DFT results

DFT-r2SCAN predicts that Na2Li2CaP2 [R-3m] (-2.4% uniaxial strain along [1-100]) has a lowest q = 0 optical phonon frequency ν_opt (minus sign if imaginary) of 132.0 1/cm, an average ε_∞ of 6.516 and a n_∞ (orientational average) of 2.553. PET-MAD-S 1.6 (machine-learned potential) gives WMo2 [P-1] a lowest q = 0 optical phonon frequency ν_opt (minus sign if imaginary) of 99.72 1/cm. rVV10 gives VWSe2Te2 [P3m1] a lowest q = 0 optical phonon frequency ν_opt (minus sign if imaginary) of 21.49 1/cm. DFT-HSE06 gives Nb4CN [Cmmm] (on the lattice of Hf4CN) a lowest q = 0 optical phonon frequency ν_opt (minus sign if imaginary) of -62.47 1/cm. SevenNet-l3i5 (machine-learned potential) predicts that Zr6InGa [Pm-3] has a lowest q = 0 optical phonon frequency ν_opt (minus sign if imaginary) of 70.50 1/cm. DFT-PBEsol gives ordered Hf0.5Zr0.5Mo2 [F-43m] a lowest q = 0 optical phonon frequency ν_opt (minus sign if imaginary) of 139.1 1/cm. PET-OMat-S (machine-learned potential) predicts that NaMgBiO4 [I-4] (under an applied pressure of 20 GPa) has a lowest q = 0 optical phonon frequency ν_opt (minus sign if imaginary) of 78.53 1/cm. DFT-HSE06 gives wolframite-type nickel tungsten oxide (-2% biaxial strain parallel to (001)) (remark: not the ground state) a lowest q = 0 optical phonon frequency ν_opt (minus sign if imaginary) of 97.05 1/cm. optB88-vdW gives Sr2SCl2 [P-3m1] (remark: doubtful: it relaxed to a cell whose proportions differ from the given one's by over 8%) a lowest q = 0 optical phonon frequency ν_opt (minus sign if imaginary) of 84.58 1/cm. EAM (force field) gives NiCuAl2 [P3m1] (remark: doubtful: it relaxed to a cell whose proportions differ from the given one's by over 8%) a lowest q = 0 optical phonon frequency ν_opt (minus sign if imaginary) of 85.13 1/cm. PET-OMat-S (machine-learned potential) predicts that MnFe2Ni [I4/mmm] (+1% biaxial strain parallel to (001)) has a lowest q = 0 optical phonon frequency ν_opt (minus sign if imaginary) of 192.9 1/cm. DFT-PBEsol predicts that Ta2TiWC3 [R3m] has a lowest q = 0 optical phonon frequency ν_opt (minus sign if imaginary) of 63.64 1/cm, a phonon contribution to the basal-plane electrical resistivity at room temperature of 82.94 micro-ohm cm, a c-axis electron-phonon resistivity at room temperature of 60.55 micro-ohm cm, a λ_ep of 1.046 and an electron mean free path λ (300 K) of 2.055 nm. DFT-PBEsol gives TaCoGe [P4/nmm] (under uniaxial strain of -0.75% in the [001] direction) a lowest q = 0 optical phonon frequency ν_opt (minus sign if imaginary) of 94.11 1/cm. HISS predicts that CrB-type scandium monosilicide [Cmcm] (uniaxial ε_[010] = -3%, ε_⊥ = 0) has a lowest q = 0 optical phonon frequency ν_opt (minus sign if imaginary) of 209.9 1/cm. DFT-r2SCAN gives LaPdAg2 [R3m] a lowest q = 0 optical phonon frequency ν_opt (minus sign if imaginary) of 52.39 1/cm. DFT-r2SCAN predicts that Ag2ZnGeS2Se2 [Fmm2] has a lowest q = 0 optical phonon frequency ν_opt (minus sign if imaginary) of 37.23 1/cm.